Simulation summary

According to r²SCAN, Ti<sub>3</sub>Pd<sub>12</sub>Cd intermetallic (space group P4/mmm, No. 123) has a V/N of 15.1 Å^3/atom.

According to r²SCAN, the (100) surface plane of La<sub>3</sub>SiBr<sub>3</sub> (space group I4<sub>1</sub>32, No. 214) has a work function of 2.59 eV.

According to HSE, CuAlTeS (space group I212121) has a calculated E<sub>g</sub> (direct) of 1.77 eV and a calculated band gap with SOC of 1.64 eV.

According to r²SCAN, the (310) surface plane of yttrium copper oxide (Y<sub>2</sub>CuO<sub>4</sub>) (space group Cmce, No. 64) has a γ<sub>surf</sub> of 1.29 J/m².

At the r2SCANh level, Mg<sub>7</sub>CdZn<sub>8</sub>Si<sub>16</sub>As<sub>32</sub> (space group I-4, No. 82) shows an E<sub>f</sub> of -0.34 eV/atom.

At the r²SCAN level, the Se interstitial in GaSi<sub>3</sub>C<sub>3</sub>N (space group Pm, No. 6) shows a V(host + one Se atom) − V(host) of 23.2 Å3 and a M<sub>tot</sub>(host cell + one Se atom) − M<sub>tot</sub>(host cell) of 0.00 μB.

According to r2SCAN+rVV10, GaAlTeO<sub>6</sub> (space group P4<sub>2</sub>nm, No. 102) has a V/N of 9.9 Å^3/atom.

According to r2SCAN+rVV10, TbAgAl<sub>3</sub> intermetallic (space group I-4m2, No. 119) has an elongation of the equilibrium crystal shape of 1, a flatness of the Wulff polyhedron of 1.01, a largest {hkl} Wulff area fraction of 45 %, a mean specific surface energy of the Wulff polyhedron of 1.44 J/m², a formation energy ΔE<sub>f</sub> for a 5 nm crystallite of -0.168 eV/atom and a Wulff crystal sphericity of 0.95.

According to r²SCAN, a neutral O vacancy in La3Al2O7 (space group I4/mmm) (O-rich) has an E<sub>form</sub> of 6.42 eV.

At the r2SCAN+rVV10 level, tetragonal Ag₂MgSiTe₄ (space group I4̄2m) shows a bulk modulus K of 46 GPa.

According to r²SCAN, hafnium sulfide (Hf<sub>2</sub>S) (space group C2/m, No. 12) has a calculated band gap of 0.00 eV.

According to r²SCAN, the (113) surface plane of tungsten nickel boride (W<sub>3</sub>NiB<sub>3</sub>) (space group Cmcm, No. 63) (spin-unpolarized) has a γ<sub>surf</sub> of 2.99 J/m².

According to r²SCAN, the (211) surface plane of strontium calcium manganese oxide (SrCaMnO<sub>4</sub>) (space group I4mm, No. 107) (remark: may be polar) has a γ<sub>surf</sub> of 1.33 J/m².

According to r2SCAN+rVV10, barium zinc germanide (Ba<sub>2</sub>Zn<sub>5</sub>Ge<sub>3</sub>) (space group P4mm, No. 99) has a modulus of elasticity in shear of 38 GPa and an elastic modulus (E) of 95 GPa.

At the a search for surface states (r2SCAN+rVV10) level, copper magnesium tin telluride (Cu<sub>2</sub>MgSnTe<sub>4</sub>) (space group I-42m, No. 121) (remark: a narrow gap among heavy atoms, without spin-orbit coupling) shows a calculated energy depth to which empty surface states extend into the bandgap of 0.00 eV, a calculated extension of filled surface states into the gap from the valence band edge of 0.00 eV and a calculated total in-gap energy width of surface states of 0.00 eV.

At the r2SCAN+rVV10 level, spinel CdAl<sub>2</sub>Se<sub>4</sub> shows a modulus of elasticity in shear of 29 GPa and an elastic modulus (E) of 76 GPa.

At the r²SCAN level, SrP (space group P-62m) shows a modulus of elasticity in shear of 29 GPa and an elastic modulus (E) of 73 GPa.

According to RPBE, the (112) surface of ZrAl2Si (space group I-4m2) (remark: on (112), next to Al and Zr) has a ΔE‡(H<sub>2</sub>* dissociation, RPBE) of 0.33 eV, a DFT-RPBE transition state energy for dissociative chemisorption of H<sub>2</sub> of -0.01 eV and a RPBE energy of H<sub>2</sub> fragments coadsorbed on neighboring sites of -0.72 eV.

According to r²SCAN, V3O7 (space group I4/mmm) has an E<sub>f</sub> of -2.53 eV/atom. Experiment gives V3O7 (C2/c) a formation enthalpy of -2327.9 kJ/mol (298 K).

According to r2SCAN+rVV10, the (010) surface of Sm2InTe (space group Cmcm) has a work function of 3.48 eV.

At the r²SCAN level, tetragonal AgBe₁₅Ge₁₆P₃₂ (space group P4̄) shows an E<sub>f</sub> of -0.30 eV/atom.

According to r²SCAN, cerium rhodium aluminum silicide (CeRhAl<sub>4</sub>Si<sub>2</sub>) (space group P4/mmm, No. 123) has a V/N of 17.8 Å^3/atom.

According to r²SCAN, Cu5Ag3 (space group P4/mmm) has a magnetization M of 0.00 Bohr magnetons per atom.

According to r²SCAN, La4ThN5 (space group I4/m) has a magnetization M of 0.00 Bohr magnetons per atom.

According to r2SCAN+rVV10, gadolinium bismuth selenide (GdBiSe<sub>3</sub>) (space group R3m, No. 160) has an E<sub>f</sub> of -1.25 eV/atom.

According to r²SCAN, copper osmium molybdenum oxide (Cu<sub>16</sub>OsMo<sub>7</sub>O<sub>32</sub>) (space group P1, No. 1) has a bulk modulus K of 44 GPa.

According to r²SCAN, the (100) surface of Y2GeO5 (space group C2/c) (remark: about 0.7 eV more on a face of like energy) has a semilocal electron affinity χ = E<sub>vac</sub> − E<sub>C</sub> of 1.66 eV and an ionization potential (semilocal DFT) of 6.36 eV.

At the r2SCAN+rVV10 level, the (101) surface plane of Au<sub>2</sub>TlBi<sub>4</sub> intermetallic (space group P4<sub>2</sub>/mnm, No. 136) shows a γ<sub>surf</sub> of 0.47 J/m².

At the r²SCAN level, Nb8W2Mo (space group C2/m) shows a D<sub>calc</sub> of 10.52 g/cm^3, an E<sub>hull</sub> (compound itself excluded from the hull) of 8 meV/atom, a cohesion energy of 6.68 eV/atom and a N(E<sub>F</sub>) of 0.93 per eV per atom.

At the r²SCAN level, oP10-FeB<sub>4</sub> (remark: the magnetic order is undecided) shows a maximum atomic magnetic moment μ<sub>max</sub> of 0.13 μB, a J<sub>s</sub> of 0.06 T, a magnitude of the spin polarization at the Fermi level of 58 % and an energy of the lowest non-ferromagnetic order relative to the ferromagnetic state of 2 meV per magnetic atom.

According to r²SCAN, full-Heusler Co<sub>2</sub>TiGa (elements: metals) has a lowest antisite pair formation energy of 1.89 eV.

According to r²SCAN, barium ruthenium vanadium oxide (Ba<sub>24</sub>RuV<sub>7</sub>O<sub>40</sub>) (space group Imm2, No. 44) has a D<sub>calc</sub> of 5.75 g/cm^3, an E<sub>hull</sub> (compound itself excluded from the hull) of 61 meV/atom, a cohesion energy of 5.67 eV/atom and a N(E<sub>F</sub>) of 0.22 per eV per atom.